HSE06 gives O_i in amorphous InGaZnO4 with a low mass density of 5.24 g/cm³ (remark: a learned potential made the glass; not checked against measurements, and a related check on crystals missed) a site-to-site variation (standard deviation) of the 0/-2 defect level of 0.19 eV and a std. dev. among sites of the 0/-2 transition energy level w.r.t. the VBM of 0.21 eV.
ωB97M-V//ωB97X-D3(BJ) predicts that gas-phase negative ion formation via e⁻ + GeCl2(NH2) → GeCl(NH2) + Cl⁻ (remark: not checked against measurements) has a thermochemical threshold Eth(0 K) of -1.70 eV.
a collision-limit estimate on ωB97M(2)//PBE0-D3(BJ) gives the gas-phase reaction BBr3(PMe3) → BBr3 + PMe3 (remark: not checked against measurements) a log10 k∞ (s⁻¹), upper bound, 200 °C of 2.4, a log10 k∞ (s⁻¹), upper bound, 300 °C of 5.3 and a log10 k∞ (s⁻¹), upper bound, 400 °C of 7.3.
r2SCAN-D4/SMD//B3LYP-D4 gives the aqueous cleavage of the Hf-O bond of Hf(OH)3-OHf(OH)3 (a cluster model of HfO2) by oxalic acid (3 further explicit waters, etchant at 1 mol/L, a path on which the metal first binds the new group) (remark: this method missed its lab check; rough, as its top isn't a saddle; the metal has fewer neighbors than in many solids, so may react far more easily than its film; the metal may hold too few waters; ωB97M-V's barriers on metals are below measured ones; forms with a further bridge, which can be much lower, were left out) a Gibbs energy of activation at 25 °C taken as the largest increase from the reactants or any preceding minimum of 62.5 kJ/mol and a log10 of the pseudo-first-order Eyring rate constant per bond in s⁻¹ at 25 °C and 1 mol/L etchant of 1.8.
r2SCAN+rVV10 predicts that La-doped ferroelectric orthorhombic HfO2 (Pca2_1) with 12.5% of the cations substituted, the dopants clustered on neighboring sites and charge-compensating vacancies on 3.12% of the O sites (stress-free, Hf28La4O62 cell) (remark: not checked against measurements; the polar phase is strongly distorted) has a one third of the trace of the optical dielectric tensor of 4.65.
BEEF-vdW on rev-vdW-DF2 geometries predicts that an ordered monolayer of the phosphonic acid C12H27O3P (R-PO(OH)2 → RPO3* + H2, R = dodecyl) on pristine (111) facet of Cu (5.21 molecules per nm², 2 per cell) (remark: not checked against measurements; includes a rearrangement of the surface; without spin, though the layer may be magnetic) has an average reaction energy per adsorbate (uncoated surface and gas as reference, negative = favourable) of -0.50 eV.
CCSD(T)//ωB97X-D3(BJ) predicts that the gas-phase dissociative ionization e⁻ + AlH2Me → AlH2⁺ + CH3 + 2 e⁻ (remark: not checked against measurements) has a thermochemical threshold Eth(0 K) of 10.59 eV.
ωB97M-V//ωB97X-D3(BJ) predicts that the dissociation of gaseous MoF(OH) into MoF and OH (remark: not checked against measurements) has a BDE at 0 K of 4.17 eV.
scalar-relativistic r2SCAN predicts that an isolated pair of neutral V and Cs atoms (lowest electronic state found, classical scattering by the repulsive part of the potential, Cs striking V at rest, by laboratory energy) (remark: not checked against measurements) has a nuclear stopping cross section per target atom at a projectile energy of 361 eV of 688 eV Å², a nuclear stopping cross section per target atom at a projectile energy of 1083 eV of 1260 eV Å², a nuclear stopping cross section per target atom at a projectile energy of 3609 eV of 2160 eV Å² and a nuclear stopping cross section per target atom at a projectile energy of 10827 eV of 3360 eV Å².
LAK on r2SCAN geometries predicts that an In atom (bonded to 6 O at 2.03 to 2.58 Å) in amorphous In-Ga-Zn oxide (In:Ga:Zn = 1:2:1) (defect-free, quenched sample 3) (remark: such values missed their lab check, which had only other elements; a learned potential made the glass; the sign means little, as η is near 1) has a ¹¹⁵In nuclear quadrupole coupling constant (C_Q) of 309 MHz.
rev-vdW-DF2 predicts that C2H5 adsorbed on the Al-terminated θ-CuAl2(001) surface has a q_Bader(ads) of -0.72 e, a work function change upon adsorption at one adsorbate per 1.46 nm² of 0.04 eV and a highest harmonic vibrational frequency of the adsorbate of 2966 cm-1.
PBEsol + Boltzmann transport with a constant mean free path gives AgCsCl3 [No. 139] (r2SCAN structure) (remark: not checked against measurements; without dispersion, so weakly bound layers or chains may lie too far apart) a transverse orbital magnetoresistance ratio averaged over three axes for field times mean free path of 100 T nm of 1.6 %, a transverse orbital magnetoresistance ratio averaged over three axes for field times mean free path of 1000 T nm of 55 %, a longitudinal orbital magnetoresistance Δρ/ρ at Bℓ = 100 T nm, averaged over three axes of 0.39 % and a longitudinal orbital magnetoresistance Δρ/ρ at Bℓ = 1000 T nm, averaged over three axes of 7.3 %.
transition-state theory with Eckart tunneling on r2SCAN-D4//ωB97X-D3(BJ) gives the gas-phase silylation Ti(N(CH3)2)3Cp + SiH4 → Ti(N(CH3)2)3(SiH3) + CpH (remark: not checked against measurements) a base-10 logarithm of the limiting high-pressure rate constant k∞ in cm³ molecule⁻¹ s⁻¹ at 100 °C of -44.1, a base-10 logarithm of the limiting high-pressure rate constant k∞ in cm³ molecule⁻¹ s⁻¹ at 200 °C of -37.7, a base-10 logarithm of the limiting high-pressure rate constant k∞ in cm³ molecule⁻¹ s⁻¹ at 300 °C of -33.4 and a base-10 logarithm of the limiting high-pressure rate constant k∞ in cm³ molecule⁻¹ s⁻¹ at 400 °C of -30.4.
rev-vdW-DF2//r2SCAN+rVV10 predicts that SiH4 adsorbed on bare AlN(10-10) (coverage 1.08 per nm², intact) (remark: not checked against measurements; at best metastable, as a reacted form is lower in r2SCAN+rVV10) has a ΔE_ads (negative means binding) of -0.53 eV.
r2SCAN+rVV10 predicts that the reaction O-H* + Ta(NMe2)5 → O-Ta(NMe2)4* + HNMe2 (first ligand exchange) on hydroxylated α-Al2O3(0001), with 15.3 bridging OH per nm² (1.37 nm² cell) (remark: not checked against measurements; other bonds change too) has a reaction energy after desorption of the gaseous product, relative to the separated reactants of -0.18 eV.
HSE06 on r2SCAN geometries predicts that an In atom (neighbours O at 2.08, 2.13, 2.15, 2.18, 2.21 and 2.44 Å; nearest metal Zn at 3.09 Å; 4.77 Å from the defect) at an O vacancy (charge +1; the missing O was bonded to 3 In; nearest metals In at 2.1 Å, In at 2.2 Å, In at 2.6 Å, In at 3.3 Å and Zn at 3.5 Å) in amorphous oxide with a metal composition of In:Ga:Zn = 2:1:2 (remark: not checked against measurements; a learned potential made the glass; this method's Ga and In couplings were 30 to 70% too small in two measured radicals; the isotropic part lacks core polarization; this form is never the stable one in HSE06) has an A_iso(¹¹⁵In) of 48.8 MHz, a smallest-magnitude principal value of the ¹¹⁵In hyperfine tensor of 47.5 MHz, an A_mid(¹¹⁵In) (hyperfine principal value of intermediate magnitude) of 47.6 MHz and a ¹¹⁵In A-tensor principal value (largest by absolute value) of 51.4 MHz.